DFT results

| Formula | Symmetry | Case | Theory | Remark | Result |
|---|---|---|---|---|---|
| cubic SrTiO3 | - | iridium at the strontium position | DD-RSH-CAM | - | ZPL position for electron capture by a center of charge +2 2.37 eV; Franck-Condon shift dFC for capture of an electron by a center of charge +2 0.87 eV; mean phonon energy of the q → q − 1 electron-capture transition with q = +2 82 meV; lower bound to the Huang-Rhys S factor for electron capture at a centre in charge state +2 10.6; classical ΔEb for nonradiative electron capture at charge +2 0.64 eV; PL peak position for radiative electron capture by the +2 charge state 1.50 eV |
| SiCl4* → SiCl3* + Cl* over RuSi(110) in the CsCl structure type, Ru/Si-terminated, carrying 3.1 PF3/nm² | - | cell cross-section 0.97 nm^2 | rev-vdW-DF2 | DFT didn't follow the whole path | TS Cl···Si distance (bond cleavage) 2.19 Å; imaginary frequency of the transition state (magnitude, rigid slab) 117 cm^-1; Bader charge on the adsorbate in the transition state (net) -0.19 e; ZPE correction to the forward barrier -0.03 eV |
| Ir | Fm-3m | cleavage through a sheet of interstitial H in the (100) plane, 13.54 H per nm² or 1 per primitive cell of the plane, neutral cell, cut between atomic planes 1.92 Å apart | r2SCAN | not checked against measurements | Griffith work of fracture after relaxation (both fracture surfaces together) 2.30 J/m² |
| polar Pca2₁ ZrO2 with cation-site Sc and anion-site H fractions of 6.25% and 3.12% respectively | - | at zero stress, one Zr30Sc2O62H2 SQS realization, spatially uniform switching, roles of polar and spacer layers exchanged | r2SCAN | not checked against measurements | energy offset of the reversed-polarization state from the starting state, without dopant migration 19.9 meV per formula unit; half the switched polarization along c 50.1 μC/cm2 |
| HCOOH* on dmpd-precovered Ru(0001) (1.3 dmpd/nm²) | - | 1.59 nm² cell, dmpd: 2,4-dimethylpentadienyl | r2SCAN+rVV10//rev-vdW-DF2 | the same calculation in rev-vdW-DF2 missed its lab check on clean surfaces | chemisorption or physisorption energy (negative if bound) -0.90 eV |
| V_N defect in the interface region of HfO2 on GaN(0001) | - | interface 2: N-polar GaN(000-1) against HfO2, site 6.2 Å into GaN with 4 Ga neighbours | HISS | one site in one model; the same calculation in HSE06 missed its lab check | disproportionation energy U_eff for 2 D^q → D^(q+1) + D^(q−1), q = +2 -0.15 eV; disproportionation energy U_eff for 2 D^q → D^(q+1) + D^(q−1), q = +1 2.68 eV; disproportionation energy U_eff for 2 D^q → D^(q+1) + D^(q−1), q = 0 -0.01 eV |
| the product complex of the gas-phase ligand exchange Ta(CH3)F4 + Al(CH3)3 → Ta(CH3)2F3 + Al(CH3)2F | - | singlet | PW6B95-D3(BJ)//ωB97X-D3(BJ) | not checked against measurements | enthalpy change from the free reactants at 298 K -124.3 kJ mol⁻¹ |
| magnesium substituted for cobalt at the Σ11 (113)[1-10] symmetrical tilt grain boundary in fluorite-structured CoSi2 | - | one segregated atom for every 0.94 nm² of boundary | r2SCAN | not checked against measurements; the host has moments that may be an artifact; the fracture surfaces are metastable | free-surface segregation energy from its most stable form, off the lattice sites beside an empty Co site, in bulk CoSi2 (negative if bound) (solute at its most stable site on either fracture surface) -3.91 eV |
| bare diamond(100), with symmetric dimers (2×1) | - | O atom (bonded to Mo, and to C of the surface) of intact adsorbed MoO2Cl2, coverage 0.99 per nm² | r2SCAN+rVV10 | partly dissociated, with a bond stretched by over 18% | oxygen–molybdenum bond length 1.97 Å; O(adsorbate)-C(surface) bond distance 1.41 Å; height h above the top non-H atom of the adsorbate-free slab 1.4 Å |
| free-standing ZrO2 slab (parent phase: monoclinic P21/c, orientation: (001), cation layers: 6) | - | each surface carrying 3 added H2O per 27 Å² | r2SCAN+rVV10 | not checked against measurements; sensitive to the arrangement of H; the k-mesh can miss a band edge | ionization energy averaged over both surfaces 6.21 eV; electron affinity averaged over both surfaces 1.88 eV |
| clean Cu2O(111) | - | surface Cu atom (bonded to H and O; 1.1 Å below the adsorbate-free surface's top heavy atom; one of 3 alike) beside reacted trisilylamine (split into H8NSi3 (on Cu and O) and H (on Cu)), adsorbed at an areal density of 0.81/nm² | HSE06 ΔSCF on r2SCAN+rVV10 geometries | its lab check passed, but had no case like this; another termination may be more stable; the surface is metastable, as it has a lower form; other products may be lower; less sure for a transition metal in a compound | ΔEB(Cu 2p3/2) relative to the substrate line 0.67 eV |
| out-diffusion of hydrogen at the (111) face of molybdenum | - | 1.9 H atoms/nm², from the lowest-energy site at a depth of 2.15–4.3 Å to the lowest-energy site within 2.15 Å below the surface | rev-vdW-DF2 | this method missed its lab check | effective barrier for the overall process, ZPE not included 0.25 eV; ZPE correction to the activation energy -0.04 eV; pre-exponential factor k0 of the rate coefficient at 300 °C 1.1e+13 s⁻¹ |
| polar orthorhombic (Pca21) Hf0.25Zr0.75O2 with Al on 12.5% of the cation sites and compensating vacancies on 3.12% of the O sites | - | stress-free, one quasi-random Zr21Hf7Al4O62 cell | LDA | not checked against measurements; a more distorted form of the stress-free polar phase is lower | mean electronic dielectric constant 5.15 |
| (101)-oriented alpha-cristobalite SiO2 with 4.9 Q3 Si-OH surface sites per nm² | - | band of the bend of CH bonded to two C and Hf (mixed with the C-C stretch of CH bonded to two C and Hf; the 3rd highest in wavenumber of 7 such; 3 modes per cell) at the reacting site after the step O-H* + Hf(MeCp)2Me(OMe) → O-Hf(MeCp)Me(OMe)* + MeCpH, supercell cross-section 1.6 nm² | rev-vdW-DF2 | not checked against measurements; the product may have lower forms | per-cell infrared absorption intensity for light polarized normal to the surface 3.1 km/mol |
| regular N atom near the interface of nitrided SiO2 on the polar faces of 4H-SiC | - | 1.2 Å into the amorphous SiO2 from interface 1, the Si face, (0001), of 4H-SiC against nitrided SiO2, total charge +1, reaction: H in a bond of the channel → H on the interface's N | HSE06 + transition-state theory with a kT/h prefactor | one path at one site in one model; not checked against measurements | decadic logarithm of the forward rate constant in 1/s, corrected for zero-point energy, at 125 °C 9.3; decadic logarithm of the forward rate constant in 1/s, corrected for zero-point energy, at 400 °C 11.0; log10 of the ZPE-corrected reverse rate constant in s⁻¹ at 125 °C -13.2; log10 of the ZPE-corrected reverse rate constant in s⁻¹ at 400 °C -2.3 |
| zero-bias junction of w-Zn0.67Mg0.33O(0001) with Al-terminated NiAl(001) on both sides | - | 8 cation monolayers, ordered supercell with zigzag chains of the less abundant cation, CsCl-type NiAl strained to match the film in-plane, single-domain | r2SCAN+rVV10 | not checked against measurements; an interface reacted; sensitive to the k-mesh; carriers spilled into the film in r2SCAN+rVV10, so barriers and fields reflect a pinned band edge, not the interface | dielectric displacement at the film centre 84.9 μC/cm2 |